Relaxed structures from a DFT study of W5Si3 (I4/mcm); W5Si3-type structure, in shear on (110) along [1-11]

They can include metastable forms, forms that only their symmetry keeps from distorting, and reference structures, such as a clean host or a free molecule. Many lattices were held, and may come from another functional.

The crystal (W5Si3), relaxed in r2SCAN with its shear strain held at 1.4% and its other strains free:
{"group": "P-1", "cell": {"a": 4.937, "b": 7.22, "c": 7.232, "alpha": 82.76, "beta": 70.05, "gamma": 70.35}, "sites": [["Si", "2i", 0.1667, 0.1644, 0.5003], ["Si", "2i", 0.25, 0, 0.9999], ["Si", "2i", 0.3323, 0.4997, 0.8356], ["W", "2i", 0.076, 0.7004, 0.1479], ["W", "2i", 0.2236, 0.8517, 0.7013], ["W", "2i", 0.2502, 0.4996, 0.5], ["W", "2i", 0.2764, 0.2987, 0.1483], ["W", "2i", 0.4241, 0.8521, 0.2996]]}

The crystal (W5Si3), relaxed in r2SCAN with its shear strain held at 3.5% and its other strains free:
{"group": "P-1", "cell": {"a": 4.937, "b": 7.206, "c": 7.233, "alpha": 81.95, "beta": 70.06, "gamma": 70.83}, "sites": [["Si", "2i", 0.1648, 0.1644, 0.5006], ["Si", "2i", 0.25, 0.0001, 0.9998], ["Si", "2i", 0.3326, 0.4994, 0.8355], ["W", "2i", 0.0766, 0.6996, 0.1476], ["W", "2i", 0.2236, 0.8513, 0.7019], ["W", "2i", 0.2505, 0.499, 0.5], ["W", "2i", 0.2764, 0.2981, 0.1486], ["W", "2i", 0.4235, 0.8524, 0.3004]]}

The crystal (W5Si3), relaxed in r2SCAN with its shear strain held at 7% and its other strains free:
{"group": "P-1", "cell": {"a": 4.932, "b": 7.201, "c": 7.234, "alpha": 80.61, "beta": 70.15, "gamma": 71.68}, "sites": [["Si", "2i", 0.1617, 0.1648, 0.5013], ["Si", "2i", 0.2498, 0.0006, 0.9996], ["Si", "2i", 0.3333, 0.4989, 0.835], ["W", "2i", 0.0781, 0.6979, 0.1467], ["W", "2i", 0.2247, 0.8507, 0.7024], ["W", "2i", 0.2508, 0.4982, 0.5], ["W", "2i", 0.2761, 0.2975, 0.149], ["W", "2i", 0.4218, 0.8531, 0.302]]}

The crystal (W5Si3), relaxed in r2SCAN with its shear strain held at 10.5% and its other strains free:
{"group": "P-1", "cell": {"a": 4.922, "b": 7.216, "c": 7.236, "alpha": 79.3, "beta": 70.31, "gamma": 72.59}, "sites": [["Si", "2i", 0.1585, 0.1656, 0.5029], ["Si", "2i", 0.2491, 0.0015, 0.9996], ["Si", "2i", 0.3346, 0.4978, 0.8342], ["W", "2i", 0.0808, 0.6956, 0.1448], ["W", "2i", 0.2277, 0.8494, 0.702], ["W", "2i", 0.2509, 0.4975, 0.5002], ["W", "2i", 0.2746, 0.2976, 0.15], ["W", "2i", 0.4197, 0.8543, 0.3036]]}

The crystal (W5Si3), relaxed in r2SCAN with its shear strain held at 14% and its other strains free:
{"group": "P-1", "cell": {"a": 4.907, "b": 7.241, "c": 7.257, "alpha": 78.01, "beta": 73.5, "gamma": 70.54}, "sites": [["Si", "2i", 0.1553, 0.5057, 0.1667], ["Si", "2i", 0.2477, 0.9998, 0.0026], ["Si", "2i", 0.3371, 0.8326, 0.4963], ["W", "2i", 0.0848, 0.1417, 0.6924], ["W", "2i", 0.2324, 0.7003, 0.8473], ["W", "2i", 0.2505, 0.5007, 0.4971], ["W", "2i", 0.2717, 0.1515, 0.2988], ["W", "2i", 0.4176, 0.3047, 0.8559]]}

The crystal (W5Si3), relaxed in r2SCAN with its shear strain held at 17.5% and its other strains free:
{"group": "P-1", "cell": {"a": 4.885, "b": 7.254, "c": 7.326, "alpha": 76.65, "beta": 74.28, "gamma": 70.77}, "sites": [["Si", "2i", 0.152, 0.5097, 0.1681], ["Si", "2i", 0.2455, 0.0007, 0.0037], ["Si", "2i", 0.3411, 0.8303, 0.4943], ["W", "2i", 0.0898, 0.137, 0.6882], ["W", "2i", 0.2389, 0.6974, 0.8446], ["W", "2i", 0.2493, 0.5016, 0.4971], ["W", "2i", 0.2679, 0.1534, 0.3014], ["W", "2i", 0.4164, 0.3048, 0.8574]]}

The crystal (W5Si3), relaxed in r2SCAN with its shear strain held at 21% and its other strains free:
{"group": "P-1", "cell": {"a": 4.866, "b": 7.269, "c": 7.411, "alpha": 75.21, "beta": 74.93, "gamma": 70.94}, "sites": [["Si", "2i", 0.1477, 0.515, 0.1704], ["Si", "2i", 0.2434, 0.0022, 0.0047], ["Si", "2i", 0.3445, 0.8285, 0.4926], ["W", "2i", 0.0933, 0.1322, 0.6851], ["W", "2i", 0.2457, 0.6947, 0.8425], ["W", "2i", 0.2485, 0.5021, 0.4975], ["W", "2i", 0.2648, 0.1559, 0.3038], ["W", "2i", 0.417, 0.3049, 0.8575]]}

The crystal (W5Si3), relaxed in r2SCAN with its shear strain held at 24.5% and its other strains free:
{"group": "P-1", "cell": {"a": 4.85, "b": 7.262, "c": 7.52, "alpha": 74.04, "beta": 75.9, "gamma": 71.06}, "sites": [["Si", "2i", 0.1353, 0.5242, 0.1735], ["Si", "2i", 0.2379, 0.0068, 0.0081], ["Si", "2i", 0.3446, 0.8292, 0.4931], ["W", "2i", 0.0974, 0.1278, 0.6838], ["W", "2i", 0.2498, 0.5016, 0.495], ["W", "2i", 0.2534, 0.1609, 0.306], ["W", "2i", 0.2626, 0.6891, 0.8411], ["W", "2i", 0.4263, 0.3015, 0.8518]]}

The crystal (W5Si3), relaxed in r2SCAN with its shear strain held at 22.75% and its other strains free:
{"group": "P-1", "cell": {"a": 4.857, "b": 7.268, "c": 7.463, "alpha": 74.6, "beta": 75.38, "gamma": 71.0}, "sites": [["Si", "2i", 0.1423, 0.5194, 0.1719], ["Si", "2i", 0.2412, 0.0039, 0.0059], ["Si", "2i", 0.3451, 0.8286, 0.4925], ["W", "2i", 0.095, 0.13, 0.6842], ["W", "2i", 0.249, 0.5019, 0.4965], ["W", "2i", 0.2527, 0.6923, 0.8416], ["W", "2i", 0.26, 0.1582, 0.3049], ["W", "2i", 0.4205, 0.3036, 0.8553]]}

The crystal (W5Si3), relaxed in PBEsol with its shear strain held at 1.4% and its other strains free:
{"group": "P-1", "cell": {"a": 4.927, "b": 7.208, "c": 7.221, "alpha": 82.77, "beta": 70.06, "gamma": 70.37}, "sites": [["Si", "2i", 0.1669, 0.1637, 0.5004], ["Si", "2i", 0.25, 0, 0.9999], ["Si", "2i", 0.3321, 0.4996, 0.8363], ["W", "2i", 0.0757, 0.7001, 0.1486], ["W", "2i", 0.2242, 0.8508, 0.7011], ["W", "2i", 0.2502, 0.4996, 0.5], ["W", "2i", 0.2759, 0.2989, 0.1492], ["W", "2i", 0.4244, 0.8513, 0.2999]]}

The crystal (W5Si3), relaxed in PBEsol with its shear strain held at 3.5% and its other strains free:
{"group": "P-1", "cell": {"a": 4.926, "b": 7.194, "c": 7.221, "alpha": 81.96, "beta": 70.08, "gamma": 70.86}, "sites": [["Si", "2i", 0.1649, 0.1637, 0.5009], ["Si", "2i", 0.25, 0.0001, 0.9998], ["Si", "2i", 0.3324, 0.4992, 0.8362], ["W", "2i", 0.0763, 0.6993, 0.1482], ["W", "2i", 0.2243, 0.8504, 0.7017], ["W", "2i", 0.2505, 0.499, 0.5], ["W", "2i", 0.2759, 0.2982, 0.1496], ["W", "2i", 0.4238, 0.8517, 0.3007]]}

The crystal (W5Si3), relaxed in PBEsol with its shear strain held at 7% and its other strains free:
{"group": "P-1", "cell": {"a": 4.92, "b": 7.189, "c": 7.221, "alpha": 80.64, "beta": 70.18, "gamma": 71.74}, "sites": [["Si", "2i", 0.1615, 0.1642, 0.5019], ["Si", "2i", 0.2496, 0.0007, 0.9998], ["Si", "2i", 0.3334, 0.4984, 0.8356], ["W", "2i", 0.0781, 0.6975, 0.1471], ["W", "2i", 0.2258, 0.8495, 0.7022], ["W", "2i", 0.2508, 0.4981, 0.5001], ["W", "2i", 0.2755, 0.2977, 0.1501], ["W", "2i", 0.4222, 0.8525, 0.3023]]}

The crystal (W5Si3), relaxed in PBEsol with its shear strain held at 10.5% and its other strains free:
{"group": "P-1", "cell": {"a": 4.911, "b": 7.203, "c": 7.222, "alpha": 79.36, "beta": 70.35, "gamma": 72.67}, "sites": [["Si", "2i", 0.158, 0.1648, 0.5034], ["Si", "2i", 0.2488, 0.0016, 0.9998], ["Si", "2i", 0.3351, 0.4974, 0.8347], ["W", "2i", 0.0807, 0.6951, 0.1454], ["W", "2i", 0.2287, 0.8484, 0.702], ["W", "2i", 0.2508, 0.4974, 0.5004], ["W", "2i", 0.2743, 0.2976, 0.1509], ["W", "2i", 0.4203, 0.8536, 0.3038]]}

The crystal (W5Si3), relaxed in PBEsol with its shear strain held at 14% and its other strains free:
{"group": "P-1", "cell": {"a": 4.895, "b": 7.223, "c": 7.242, "alpha": 78.11, "beta": 73.63, "gamma": 70.58}, "sites": [["Si", "2i", 0.1545, 0.5062, 0.1658], ["Si", "2i", 0.2472, 0.0002, 0.0029], ["Si", "2i", 0.338, 0.8332, 0.496], ["W", "2i", 0.0848, 0.1423, 0.6919], ["W", "2i", 0.2335, 0.7006, 0.8464], ["W", "2i", 0.2504, 0.501, 0.4969], ["W", "2i", 0.2715, 0.1522, 0.2986], ["W", "2i", 0.4185, 0.3048, 0.855]]}

The crystal (W5Si3), relaxed in PBEsol with its shear strain held at 17.5% and its other strains free:
{"group": "P-1", "cell": {"a": 4.874, "b": 7.229, "c": 7.308, "alpha": 76.82, "beta": 74.53, "gamma": 70.82}, "sites": [["Si", "2i", 0.1508, 0.5102, 0.1671], ["Si", "2i", 0.2447, 0.0012, 0.0043], ["Si", "2i", 0.3417, 0.831, 0.4943], ["W", "2i", 0.0899, 0.1378, 0.688], ["W", "2i", 0.2401, 0.698, 0.844], ["W", "2i", 0.2493, 0.5019, 0.4968], ["W", "2i", 0.2676, 0.154, 0.3008], ["W", "2i", 0.4175, 0.3047, 0.8562]]}

The crystal (W5Si3), relaxed in PBEsol with its shear strain held at 21% and its other strains free:
{"group": "P-1", "cell": {"a": 4.855, "b": 7.234, "c": 7.392, "alpha": 75.5, "beta": 75.35, "gamma": 70.98}, "sites": [["Si", "2i", 0.1445, 0.5161, 0.1694], ["Si", "2i", 0.2415, 0.0035, 0.0061], ["Si", "2i", 0.3449, 0.8296, 0.4931], ["W", "2i", 0.0939, 0.1331, 0.6849], ["W", "2i", 0.2487, 0.5024, 0.4966], ["W", "2i", 0.2491, 0.6948, 0.842], ["W", "2i", 0.2629, 0.1567, 0.3028], ["W", "2i", 0.4197, 0.304, 0.8554]]}

The crystal (W5Si3), relaxed in PBEsol with its shear strain held at 22.32% and its other strains free:
{"group": "P-1", "cell": {"a": 4.854, "b": 7.22, "c": 7.429, "alpha": 75.2, "beta": 75.95, "gamma": 70.98}, "sites": [["Si", "2i", 0.1375, 0.5196, 0.1697], ["Si", "2i", 0.2384, 0.0061, 0.0078], ["Si", "2i", 0.3447, 0.8304, 0.4938], ["W", "2i", 0.0959, 0.1317, 0.6847], ["W", "2i", 0.2495, 0.5022, 0.4947], ["W", "2i", 0.2563, 0.1587, 0.3031], ["W", "2i", 0.2594, 0.6922, 0.8412], ["W", "2i", 0.4256, 0.3015, 0.8516]]}

The crystal (W5Si3), relaxed in PBEsol with its shear strain held at 21.88% and its other strains free:
{"group": "P-1", "cell": {"a": 4.855, "b": 7.221, "c": 7.415, "alpha": 75.35, "beta": 75.82, "gamma": 70.99}, "sites": [["Si", "2i", 0.1394, 0.5186, 0.1694], ["Si", "2i", 0.2392, 0.0054, 0.0072], ["Si", "2i", 0.3451, 0.8302, 0.4935], ["W", "2i", 0.0954, 0.1322, 0.6847], ["W", "2i", 0.2492, 0.5023, 0.4952], ["W", "2i", 0.2569, 0.6929, 0.8413], ["W", "2i", 0.2582, 0.158, 0.3028], ["W", "2i", 0.4242, 0.302, 0.8525]]}

The crystal (W5Si3), relaxed in PBEsol with its shear strain held at 22.32% and its other strains free:
{"group": "P-1", "cell": {"a": 4.899, "b": 7.102, "c": 7.425, "alpha": 76.76, "beta": 78.19, "gamma": 70.6}, "sites": [["Si", "2i", 0.0959, 0.5321, 0.1638], ["Si", "2i", 0.2175, 0.0271, 0.0142], ["Si", "2i", 0.339, 0.8363, 0.4992], ["W", "2i", 0.1098, 0.1293, 0.6852], ["W", "2i", 0.2307, 0.1669, 0.2996], ["W", "2i", 0.25, 0.5017, 0.4894], ["W", "2i", 0.3104, 0.676, 0.8398], ["W", "2i", 0.4735, 0.2834, 0.8285]]}

The crystal (W5Si3), relaxed in RPBE with its shear strain held at 1.4% and its other strains free:
{"group": "P-1", "cell": {"a": 4.996, "b": 7.289, "c": 7.302, "alpha": 82.74, "beta": 70.0, "gamma": 70.32}, "sites": [["Si", "2i", 0.1667, 0.164, 0.5004], ["Si", "2i", 0.25, 0, 0.9999], ["Si", "2i", 0.3322, 0.4996, 0.836], ["W", "2i", 0.0758, 0.7003, 0.1484], ["W", "2i", 0.224, 0.851, 0.7013], ["W", "2i", 0.2502, 0.4996, 0.5], ["W", "2i", 0.276, 0.2987, 0.149], ["W", "2i", 0.4244, 0.8516, 0.2997]]}

The crystal (W5Si3), relaxed in RPBE with its shear strain held at 3.5% and its other strains free:
{"group": "P-1", "cell": {"a": 4.995, "b": 7.276, "c": 7.302, "alpha": 81.94, "beta": 70.02, "gamma": 70.81}, "sites": [["Si", "2i", 0.1646, 0.1641, 0.5008], ["Si", "2i", 0.25, 0.0002, 0.9998], ["Si", "2i", 0.3326, 0.4992, 0.8358], ["W", "2i", 0.0765, 0.6995, 0.148], ["W", "2i", 0.2242, 0.8505, 0.7018], ["W", "2i", 0.2505, 0.4989, 0.5], ["W", "2i", 0.2759, 0.2981, 0.1494], ["W", "2i", 0.4236, 0.852, 0.3005]]}

The crystal (W5Si3), relaxed in RPBE with its shear strain held at 7% and its other strains free:
{"group": "P-1", "cell": {"a": 4.99, "b": 7.269, "c": 7.303, "alpha": 80.62, "beta": 70.13, "gamma": 71.69}, "sites": [["Si", "2i", 0.1612, 0.1644, 0.5018], ["Si", "2i", 0.2497, 0.0007, 0.9996], ["Si", "2i", 0.3335, 0.4984, 0.8354], ["W", "2i", 0.0783, 0.6977, 0.1468], ["W", "2i", 0.2256, 0.8496, 0.7023], ["W", "2i", 0.2509, 0.4979, 0.5001], ["W", "2i", 0.2752, 0.2976, 0.1501], ["W", "2i", 0.4219, 0.8529, 0.302]]}

The crystal (W5Si3), relaxed in RPBE with its shear strain held at 10.5% and its other strains free:
{"group": "P-1", "cell": {"a": 4.981, "b": 7.284, "c": 7.303, "alpha": 79.35, "beta": 70.32, "gamma": 72.63}, "sites": [["Si", "2i", 0.1577, 0.165, 0.5035], ["Si", "2i", 0.2489, 0.0016, 0.9996], ["Si", "2i", 0.3352, 0.4973, 0.8346], ["W", "2i", 0.0811, 0.6954, 0.145], ["W", "2i", 0.2287, 0.8482, 0.702], ["W", "2i", 0.251, 0.4971, 0.5004], ["W", "2i", 0.2736, 0.2976, 0.151], ["W", "2i", 0.4196, 0.854, 0.3035]]}

The crystal (W5Si3), relaxed in RPBE with its shear strain held at 14% and its other strains free:
{"group": "P-1", "cell": {"a": 4.964, "b": 7.305, "c": 7.325, "alpha": 78.11, "beta": 73.6, "gamma": 70.58}, "sites": [["Si", "2i", 0.1541, 0.5062, 0.1659], ["Si", "2i", 0.2472, 0.9999, 0.0029], ["Si", "2i", 0.338, 0.833, 0.4959], ["W", "2i", 0.0855, 0.1419, 0.692], ["W", "2i", 0.234, 0.7002, 0.8462], ["W", "2i", 0.2506, 0.501, 0.4964], ["W", "2i", 0.2703, 0.1525, 0.2988], ["W", "2i", 0.4177, 0.3043, 0.8555]]}

The crystal (W5Si3), relaxed in RPBE with its shear strain held at 17.5% and its other strains free:
{"group": "P-1", "cell": {"a": 4.941, "b": 7.313, "c": 7.395, "alpha": 76.8, "beta": 74.48, "gamma": 70.81}, "sites": [["Si", "2i", 0.1502, 0.5105, 0.1673], ["Si", "2i", 0.2447, 0.0009, 0.0042], ["Si", "2i", 0.342, 0.8308, 0.494], ["W", "2i", 0.0905, 0.1372, 0.6879], ["W", "2i", 0.2409, 0.6974, 0.8436], ["W", "2i", 0.2495, 0.502, 0.4963], ["W", "2i", 0.2662, 0.1544, 0.3012], ["W", "2i", 0.417, 0.304, 0.8564]]}

The crystal (W5Si3), relaxed in RPBE with its shear strain held at 21% and its other strains free:
{"group": "P-1", "cell": {"a": 4.92, "b": 7.322, "c": 7.483, "alpha": 75.45, "beta": 75.24, "gamma": 71.0}, "sites": [["Si", "2i", 0.1447, 0.5164, 0.1697], ["Si", "2i", 0.2418, 0.0029, 0.0056], ["Si", "2i", 0.3452, 0.8293, 0.4927], ["W", "2i", 0.0943, 0.1324, 0.6848], ["W", "2i", 0.2488, 0.5024, 0.4963], ["W", "2i", 0.2493, 0.694, 0.8416], ["W", "2i", 0.2619, 0.1571, 0.3035], ["W", "2i", 0.419, 0.3034, 0.8558]]}

The crystal (W5Si3), relaxed in RPBE with its shear strain held at 22.75% and its other strains free:
{"group": "P-1", "cell": {"a": 4.967, "b": 7.182, "c": 7.517, "alpha": 76.65, "beta": 78.28, "gamma": 70.76}, "sites": [["Si", "2i", 0.0939, 0.5341, 0.1643], ["Si", "2i", 0.2173, 0.0259, 0.0142], ["Si", "2i", 0.3391, 0.8366, 0.4994], ["W", "2i", 0.1108, 0.1286, 0.6851], ["W", "2i", 0.229, 0.1682, 0.299], ["W", "2i", 0.2499, 0.502, 0.489], ["W", "2i", 0.3128, 0.6727, 0.8394], ["W", "2i", 0.474, 0.2818, 0.8273]]}

The crystal (W5Si3), relaxed in RPBE with its shear strain held at 21.88% and its other strains free:
{"group": "P-1", "cell": {"a": 4.915, "b": 7.323, "c": 7.507, "alpha": 75.13, "beta": 75.45, "gamma": 71.05}, "sites": [["Si", "2i", 0.1425, 0.5183, 0.1705], ["Si", "2i", 0.2409, 0.0037, 0.0062], ["Si", "2i", 0.3455, 0.8292, 0.4926], ["W", "2i", 0.0949, 0.1314, 0.6845], ["W", "2i", 0.249, 0.5023, 0.4959], ["W", "2i", 0.2523, 0.6928, 0.8412], ["W", "2i", 0.2601, 0.1581, 0.3041], ["W", "2i", 0.4202, 0.3031, 0.8553]]}

The crystal (W5Si3), relaxed in RPBE with its shear strain held at 22.32% and its other strains free:
{"group": "P-1", "cell": {"a": 4.913, "b": 7.323, "c": 7.52, "alpha": 74.97, "beta": 75.56, "gamma": 71.06}, "sites": [["Si", "2i", 0.1411, 0.5193, 0.1708], ["Si", "2i", 0.2402, 0.0042, 0.0066], ["Si", "2i", 0.3455, 0.8293, 0.4927], ["W", "2i", 0.0953, 0.1309, 0.6844], ["W", "2i", 0.2492, 0.5022, 0.4957], ["W", "2i", 0.2541, 0.6922, 0.8411], ["W", "2i", 0.2589, 0.1587, 0.3044], ["W", "2i", 0.4212, 0.3028, 0.8547]]}
